Simulation summary

* 10H-carborundum [P3m1, #156], at 12 GPa: HSEsol calculated smallest direct gap 4.093 eV; vs experiment: SiC (3C, F-43m) at ambient pressure: smallest direct gap 6.0 eV (298 K)